DFT results

Within DFT (LDA), a neutral In-on-Y antisite defect (next to 2 In, 3 Te and 10 Y) in Y<sub>10</sub>In<sub>3</sub>Te<sub>3</sub> in No. 189 (32-atom cell, chemical potentials of the pure elements) (remark: doubtful: it includes the strain energy of another functional's geometry) is found to have a formation energy of 1.03 eV.